Calculations on Ni5MgSc [P-3m1] with r²SCAN yield a density of 6.70 g/cm³, an energy above competing phases of 19 meV/atom, a cohesive energy of 4.45 eV/atom and a states at Fermi level of 0.68 per eV per atom.

Calculations on PbGeAs2 [I-42d] with r2SCAN with spin-orbit coupling yield an inversion energy by r2SCAN (negative if inverted) of 1.36 eV.

With r²SCAN, we obtain for InMgAc2 [Fm-3m] a volume of 34.8 Å³ per atom.

With r2SCAN+rVV10, we obtain for Bi2SnPd2 [Pnma] a net moment of 0.00 μB per atom.

Calculations on AuPtAgO2 [P3m1] with r²SCAN yield a net moment of 0.00 μB per atom.

Calculations on VScF6 [Fm-3m] with r2SCAN+U yield a largest atomic moment of 1.54 μB, a magnetisation of 0.00 T and a lead of parallel spins over the best other order of -1 meV per magnetic atom.

With r2SCAN+rVV10, we obtain for RuZnF7 [Imma] an energy of formation of -2.17 eV per atom.

Calculations on InSbTe3 [R3m] with r2SCAN+rVV10 yield a shear modulus of 11 GPa and a Young's modulus of 29 GPa.

With r²SCAN, we obtain for a (103)-oriented surface of Ba2Co3O8 [I-42m] a surface energy of 0.63 J/m².

With r2SCAN+rVV10, we obtain for Ge2MoS7 [P2] a net moment of 0.00 μB per atom.

Calculations on V2FeH6 [I4/mmm] with r²SCAN yield a density of 4.72 g/cm³, an energy above competing phases of 55 meV/atom, a cohesive energy of 3.25 eV/atom and a states at Fermi level of 0.36 per eV per atom.

With r²SCAN, we obtain for RuCa2SrH8 [P-3m1] a shear modulus of 30 GPa and a Young's modulus of 71 GPa.

With r²SCAN, we obtain for a (102)-oriented surface of ThCr2Si2-type Pd2BaAs2 [I4/mmm] a work function of 3.82 eV.

Calculations on Pt4Zr3Th [Pmma] with r²SCAN yield an energy of formation of -1.20 eV per atom.

With r2SCAN+U, we obtain for Al2NiGeO6 [R3] a volume of 9.0 Å³ per atom.

With r²SCAN, we obtain for CsTe3I [P21] an energy of formation of -0.69 eV per atom.